Computed values

Crystal  System  Theory  Remark  Result
pristine C54 TiSi2(001)  F atom (bonded to C; one of 3 alike) of intact adsorbed CF3COOH, adsorption density 0.64 nm⁻²  r2SCAN on r2SCAN+rVV10 geometries  the thin slab distorts; the surface is metastable, as it has a lower form  F Bader charge (ground state) -0.67 e; q_Bader(F) with the core hole (hole charge included) 0.04 e; increase in the adsorbate's Bader electron population with the core hole (an overestimate of the charge transfer) 0.32; full span of initial-state F 1s XPS shifts within the set of like atoms (highest − lowest) 0.12 eV
bare Si(100) slab with p(2×2) dimer buckling  F atom (bonded to Si of the surface; one of 3 alike) of reacted SF4 (split into FS (on Si) and 3 × F (on Si)), adsorption density 0.85 nm⁻²  r2SCAN on r2SCAN+rVV10 geometries  other products may be lower  F Bader charge (ground state) -0.85 e; q_Bader(F) with the core hole (hole charge included) -0.05 e; increase in the adsorbate's Bader electron population with the core hole (an overestimate of the charge transfer) 0.14; full span of initial-state F 1s XPS shifts within the set of like atoms (highest − lowest) 0.41 eV
β-Si3N4(0001) with 6.0 F and 6.0 NH per nm²  surface F atom (bonded to Al of the adsorbate; accepting an H bond from N; 0.8 Å above the adsorbate-free surface's top heavy atom) beside reacted AlMe3 (split into C2H6AlF (with F from the slab, with no bond to the surface) and CH3 (on Si)), adsorption density 0.67 nm⁻²  r2SCAN on r2SCAN+rVV10 geometries  other products may be lower  F Bader charge (ground state) -0.87 e; q_Bader(F) with the core hole (hole charge included) -0.04 e
SiO2(101) (α-cristobalite, single SiOH: 4.9 nm⁻²)  F atom (in F5W; bonded to W; accepting an H bond from O; one of 5 alike) of the adsorbed product of the step O-H* + WF6 → O-WF5* + HF, adsorption density 0.61 nm⁻²  r2SCAN on r2SCAN+rVV10 geometries  the product may have lower forms  F Bader charge (ground state) -0.61 e; full span of initial-state F 1s XPS shifts within the set of like atoms (highest − lowest) 0.48 eV